DFT results

Within CHGNet 0.3.0 (machine-learned potential), α-cristobalite silica (#92) (+3% shear deformation between [001] and [110]) is found to have an energy difference ΔE with respect to the unstrained lattice of 2.599 meV per atom and a shearing stress of 1.793 GPa.

rhombohedral sulfur (#148) (biaxial ε∥ = -1.5%, (112̄0) plane) was studied in HSE06+D3, where its theoretical band-gap energy equals 3.35 eV. In experiments on unstrained S (Fddd), the band gap is 2.6 eV (300 K).

orthorhombic VMnCoPd (#47) (in the VMnCoNi lattice) was studied in mBEEF (remark: doubtful), where its density of states within about 0.2 eV of the Fermi energy equals 0.597 states/eV per atom, its average vF equals 3.814 10⁵ m/s, its spin polarisation near the Fermi level equals -46.26 % and its maximum local spin moment equals 2.883 μB.

TiWRuCo3 (R3m) was studied in mBEEF, where its density of states within about 0.2 eV of the Fermi energy equals 0.970 states/eV per atom, its spin polarisation near the Fermi level equals 6.80 % and its maximum local spin moment equals 1.446 μB.

SrAg2S2 (C2/c) was studied in r2SCAN, where its average volume per atom equals 23.1 A^3/atom.

tetragonal CoNi₂Al₃ (#123) was studied in SevenNet-0 (machine-learned potential), where its ΔEf equals -0.66 eV atom⁻¹.

Ta3NbO10 (Cm) was studied in HSE06, where its length of lattice vector a equals 7.666 Å, its b-axis length equals 7.694 Å, its lattice constant c equals 6.789 Å, its ρ_calc equals 6.882 g cm⁻³, its average distance from each atom to its closest neighbor equals 1.925 Å and its β (conventional cell) equals 106.5 deg.

orthorhombic GdWO₄ (#65) was studied in MACE-MPA-0 (machine-learned potential), where its average volume per atom equals 14.0 A^3/atom.

Within BEEF-vdW, trigonal Ta₂W₃Co₄ (#164) (in the Ta₂W₃Mo₄ lattice) is found to have a total magnetic moment per atom of 0.84 μB/atom.

tetragonal LiFeS₂ (#141) was studied in r2SCAN, where its total magnetic moment per atom equals 0.81 μB/atom.

Within HSE06+D3, face-centered cubic argon (at p = 1.5 GPa) is found to have a theoretical band-gap energy of 10.52 eV. When Ar (fcc, Fm-3m) at ambient pressure is measured, the band gap is 14.2 eV.

orthorhombic LaZr₂Pb (#63) was studied in WC, where its density of states within about 0.2 eV of the Fermi energy equals 1.112 states/eV per atom.